DFT results

At the DFT (PBEsol) level, a substitutional Cd impurity at the Nb site (Cd_Nb) (site 3 of 3) in BaNb₇O₉ (P4/mmm, tetragonal) (dopant: Cd, 14.3%) shows a density of states within about 0.4 eV of the Fermi energy of 0.336 states/eV per atom. At the r2SCAN+D4 level, the Ga₄SiO₈(110) surface (C2/m, monoclinic) (8.5 Å slab) shows a CBM depth below vacuum of 4.81 eV. At the DFT-LDA level, ordered As₂Te₀.₅S₂.₅ (Cm, monoclinic) (remark: doubtful: it includes the strain energy of another functional's geometry) shows a formation energy from the elements of -0.17 eV/atom. At the r2SCAN meta-GGA level, the neutral Ti vacancy (Vac_Ti) (site 3 of 4) in ZrTi₄VN₆ (P1, triclinic) (supercell size: 36 atoms) shows a density of states within about 0.4 eV of the Fermi energy of 0.397 states/eV per atom. According to DFT (PBEsol), NdAlSiGe (P3m1, trigonal) has an atomic volume of 20.7 A^3/atom. At the vdW-DF3-opt1 level, a neutral Pd antisite on the Sn site (Pd_Sn) in PdSn₂ (Fm-3m, cubic) (24-atom simulation cell, Sn-rich chemical potentials) (remark: doubtful: it includes the strain energy of another functional's geometry) shows a ΔE_f of 1.38 eV. At the r2SCAN meta-GGA level, Ga₃P₂As (Pm, monoclinic) shows an a-axis length of 6.763 Å, a b lattice parameter of 3.905 Å, a unit-cell parameter c of 9.562 Å and a cell angle beta (conventional cell) of 90.02 °. At the r2SCAN meta-GGA level, the RuCo₂Ni₂Al₅(11-20) surface (Cm, monoclinic) (6.1 Å slab) shows a surface energy γ of 2.13 J/m2. At the DFT (PBEsol) level, ZnSnAsSb (Cc, monoclinic) shows a formation energy from the elements of -0.08 eV/atom. At the DFT (PBEsol) level, the ordered Cd₀.₅Hg₀.₅S(11-20) surface (R3m, rhombohedral) (8.3 Å slab) shows a valence band maximum below the vacuum level of 5.77 eV. At the r2SCAN+rVV10 level, a substitutional C impurity at the Se site (C_Se) in PbSe₂ (I4/mcm, tetragonal) (dopant: C, 6.25%) shows a net magnetic moment of the simulation cell (spin only) of 1.926 μ_B and a maximum local spin moment of 0.558 μ_B. At the r2SCAN meta-GGA level, the neutral Zr vacancy (V_Zr) (next to 8 In, 1 Mg and 3 Zr) in MgZr₅In₆ (P-1, triclinic) (supercell size: 24 atoms) shows an average outward displacement of the defect's nearest neighbors of -0.047 Å and a greatest distance moved by any host atom of 0.280 Å.